Simulation summary

Calculations on AgAuMg₂ [Fm-3m] (-3% biaxial strain in the (111) plane) with EAM (force field) yield an energy relative to the unstrained cell of 21.11 meV/atom and a mean in-plane stress, positive in tension of -6.040 GPa.
Calculations on NiFe₅ [Cmmm] (-1.5% biaxial strain in the (001) plane) with EAM (force field) yield an energy relative to the unstrained cell of 6.212 meV/atom and a mean in-plane stress, positive in tension of -5.980 GPa.
With rev-vdW-DF2, we obtain for GaIn₃Te₂Se₂ [P3m1] (+0.8% biaxial strain in the (0001) plane) an energy relative to the unstrained cell of 0.847 meV/atom and a mean in-plane stress, positive in tension of 0.533 GPa.
With PBE, we obtain for a sheet of HfSe2 (+2.4% uniaxial strain in its plane, at right angles to a shortest lattice vector, other dimensions held) an energy relative to the unstrained cell of 5.217 meV/atom and a uniaxial stress, positive in tension of 1.662 N/m.
Calculations on KNbO3 [Amm2] (-2.25% biaxial strain in the (100) plane) with PBE (remark: doubtful: it includes the strain energy of another functional's geometry) yield an energy relative to the unstrained cell of 37.36 meV/atom.
Calculations on ordered Hf₀.₅Zr₀.₅O₂ [P2₁] (+3% biaxial strain in the (010) plane, other dimensions held) with PBEsol yield an energy relative to the unstrained cell of 28.44 meV/atom and a mean in-plane stress, positive in tension of 12.39 GPa.
With SevenNet-l3i5 (machine-learned potential), we obtain for monoclinic AlNbO4 [C2/m] (-3% biaxial strain in the (001) plane) an energy relative to the unstrained cell of 23.95 meV/atom and a mean in-plane stress, positive in tension of -10.80 GPa.
Calculations on tetragonal SiS₂ [I-42d] (+1.5% biaxial strain in the (001) plane) with r2SCAN yield an energy relative to the unstrained cell of 0.720 meV/atom and a mean in-plane stress, positive in tension of 0.399 GPa.
With MACE-MPA-0 (machine-learned potential), we obtain for HgZnSSe [Pmm2] (-3% biaxial strain in the (001) plane) an energy relative to the unstrained cell of 7.826 meV/atom and a mean in-plane stress, positive in tension of -1.714 GPa.
Calculations on ordered Sc₀.₈In₀.₂N [Immm] (+2.4% uniaxial strain along [001]) with PET-MAD-S 1.6 (machine-learned potential) yield an energy relative to the unstrained cell of 7.035 meV/atom and a uniaxial stress, positive in tension of 7.943 GPa.
Calculations on InSc₅N₆ [P2/m] (-2% uniaxial strain along [010]) with MACE-MPA-0 (machine-learned potential) yield an energy relative to the unstrained cell of 5.580 meV/atom and a uniaxial stress, positive in tension of -7.771 GPa.
Calculations on ScLaO₃ [C2/m] (-1.5% biaxial strain in the (100) plane, other dimensions held) with MACE-MPA-0 (machine-learned potential) yield an energy relative to the unstrained cell of 6.287 meV/atom and a mean in-plane stress, positive in tension of -4.205 GPa.
Calculations on klockmannite CuSe (+2.4% biaxial strain in the (0001) plane, other dimensions held) with PET-OMAD-S (machine-learned potential) yield an energy relative to the unstrained cell of 13.68 meV/atom and a mean in-plane stress, positive in tension of 4.445 GPa.
With MACE-MPA-0+D3(BJ) (machine-learned potential), we obtain for As₂Se₃ [C2/m] (+4.5% biaxial strain in the (100) plane) an energy relative to the unstrained cell of 18.88 meV/atom and a mean in-plane stress, positive in tension of 2.533 GPa.
With PBE, we obtain for HfZr2O6 [C2] (-3% uniaxial strain along [001]) an energy relative to the unstrained cell of 2.442 meV/atom and a uniaxial stress, positive in tension of -0.978 GPa.
With SevenNet-l3i5 (machine-learned potential), we obtain for an atomically thin sheet of MnI₂ (+2% uniaxial strain along a shortest lattice vector) an energy relative to the unstrained cell of 0.952 meV/atom and a uniaxial stress, positive in tension of 0.307 N/m.